Calculated properties

Formula  Symmetry  measured  Functional  Remark  Formation energy per atom [eV/atom]
rhombohedral Sn₂Mg  R3̄m  -  PET-OMAD-S (machine-learned potential)  -  -0.1
Ru8Ga  I4/mmm  -  PBEsol  -  0.0
orthorhombic Sn₂WNb₃  Amm2  -  r2SCAN  -  0.0
half-Heusler IrHfAs  -  -  r2SCAN  -  -1.0
cubic PdCoSi  F4̄3m  -  SCAN  -  -0.4
monoclinic Zr₂HfSc₃P₆  C2/m  -  r2SCAN+D3(BJ)+SOC  doubtful: it includes the strain energy of another functional's geometry  -1.7
monoclinic Cu₃AgIr  Cm  -  PBEsol  doubtful: it relaxed to a cell whose proportions differ from the given one's by over 8%  0.1
ZnNi2Cu3  P6/mmm  -  PET-OMat-S (machine-learned potential)  -  0.1
Li2YScSe2S2  P2/m  -  PBEsol  -  -1.8
tetragonal Sn₂Y₄N  I4/mmm  -  optB86b-vdW  -  -1.1
rhombohedral YLaO₂  R3̄m  -  RPA@r2SCAN  doubtful: it includes the strain energy of another functional's geometry  -3.0
monoclinic KClF₂  C2/m  -  RPA@r2SCAN  doubtful: it includes the strain energy of another functional's geometry  -1.7
trigonal NbWC  P3̄m1  -  MS1  -  -0.2
tetragonal BiAuOTe  P4/nmm  -  PBEsol  -  -0.5
monoclinic LiRbCsSb  P2₁/m  -  r2SCAN  -  -0.6
orthorhombic ordered TiGe₀.₅Si₁.₅  Pmm2  -  r2SCAN+SOC  -  -0.3
Zr2VC  P-6m2  -  r2SCAN  -  -0.3
cubic ordered PdAl₀.₇₅Ga₀.₂₅  Im3̄m  -  MACE-MPA-0 (machine-learned potential)  -  -0.8
rhombohedral Al₉LaSc₂  R3̄m  -  HSE06  doubtful: it includes the strain energy of another functional's geometry  -0.4
In2AlP3  C2221  -  PBEsol  -  -0.3
monoclinic PtSrBaBr  P2₁/m  -  r2SCAN+SOC  -  -1.4
matlockite (PbFCl)  P4/nmm  formation enthalpy -1.847 eV/atom (298 K)  LDA+SOC  doubtful: it includes the strain energy of another functional's geometry  -1.9
rhombohedral ordered GaP₀.₈₇₅As₀.₁₂₅  R3m  -  PBEsol  -  -0.4
ScHfZr2  P4/mmm  -  HSE06  -  0.1
rhombohedral RuAg₂Br₆  R3̄  -  r2SCAN+rVV10  -  -0.6
orthorhombic Cu₂Y₃  Cmmm  -  r2SCAN  -  -0.2
monoclinic ordered SnSe₀.₅S₀.₅  C2/m  -  PET-OMat-S (machine-learned potential)  -  -0.4
monoclinic HgTi₂IBr₃  Cm  -  r2SCAN  -  -1.1
trigonal Zn₂CuY₃  P3̄m1  -  r2SCAN  -  -0.3
trigonal PbGe₄C  P3m1  -  HSE06  -  0.5
monoclinic ordered PbSe₀.₂Te₀.₈  C2/m  -  GAM  -  -0.3
Cu2CdGeTe2Se2  Fmm2  -  SG4  -  -0.2